fcc Mg, substitutional Sn, site fraction 1/27 by revTPSS (remark: doubtful: the k-mesh, or the interpolation on it, may be too coarse) → DOS near E_F (about ±0.4 eV) 0.409 states/eV per atom
B2 TiCo (Pm-3m), (110) surface, 6.3 Å film by vdW-DF (remark: doubtful: it includes the strain energy of another functional's geometry) → E_surf 1.86 J/m^2
trigonal C3Ta2Zr(10-10) surface (P-3m1), 8.3 Å thick layer by PBEsol → average nearest-neighbor distance 2.086 Å, extent of the slab's atomic coordinates along the surface normal 7.033 Å, minimum atomic pair distance r_min 1.992 Å
CuAu-ordered AsGa2P by PBE → average volume per atom 22.6 Å³ per atom
rhombohedral AuInSn (R-3m) by PBE+D3 (remark: doubtful: it includes the strain energy of another functional's geometry) → heat of formation -0.16 eV per atom
orthorhombic GeIrPtSi (Pmc2_1) by r2SCAN+SOC → DOS near E_F (about ±0.2 eV) 0.138 states/eV per atom
PbSn2SSe2 (P-3m1), neutral Sn vacancy, 24-atom cell, from the pure elements by PBEsol → formation energy 1.15 eV
trigonal AsIn3NP(11-20) surface (P3m1), 4.0 Å thick layer by PBE → electron affinity χ 3.45 eV
orthorhombic AsGaIn2P2(0 1 0) surface (Imm2), 12.2 Å thick layer by r²SCAN → ionization potential (IP) 5.17 eV
TiAl3-type Pd3Ta(1 0 0) surface, 7.9 Å thick layer by PBE → work function φ 4.69 eV
monoclinic MoSi4TiZr2 (Pm) by PET-MAD-S 1.6 (machine-learned potential) → average volume per atom 15.9 Å³ per atom
Al5BN4P2 (P3m1) by LDA → DOS near E_F (about ±0.4 eV) 0.120 states/eV per atom
β-Ge3N4(0001) surface, 7.8 Å thick layer by HSE06+D3(BJ) → theoretical minimum direct band gap 1.802 eV
cubic N4Zr3 (Fd-3m) by HSEsol → theoretical widest gap in the density of states around E_F 1.546 eV, theoretical E_LUMO − E_HOMO 1.546 eV; vs experimental value: N4Zr3 (phase not stated): band gap = 2.2 eV (approximate value)
orthorhombic CHfSiTi(0 1 0) surface (Pmc2_1), 4.8 Å thick layer by r²SCAN → DOS near E_F (about ±0.2 eV) 0.825 states/eV per atom
rhombohedral CdGeHfO6Zn (R3) by PBE → average volume per atom 11.4 Å³ per atom
orthorhombic AlAs2K2Na(0 1 0) surface (Ibam), 15.1 Å thick layer by PBE → electron affinity χ 1.27 eV
cubic Al4As3Sb (P-43m) by PBE+D3(BJ) → bulk modulus B 68 GPa
Ni3Si (Pm-3m), neutral Ni vacancy, 32-atom cell by PBE (remark: doubtful) → DOS near E_F (about ±0.4 eV) 0.562 states/eV per atom
NiClI (R3m) by rev-vdW-DF2 → maximum site-projected spin moment 1.284 μB
hcp Ni(10-10) surface (P6_3/mmc), 17.2 Å thick layer by PET-OMat-S (machine-learned potential) → E_surf 2.06 J/m^2; vs experimental value: Ni (Fm-3m): mean surface energy = 1.86 J/m²
CdHfO3 (R3c), (11-20) surface, 11.0 Å film by PBE → theoretical energy band gap 2.35 eV
cubic Al12Cu3Pt (Im-3m) by LDA (remark: doubtful: it includes the strain energy of another functional's geometry) → energy relative to the composition-weighted average of CuAl3 and PtAl3 in their Pm-3m forms -6.739 meV per atom
L12-ordered CuPt3, neutral antisite Cu on the Pt sublattice, Pt-rich case, periodic cell with 32 atoms by SevenNet-0 (machine-learned potential) → formation energy 0.27 eV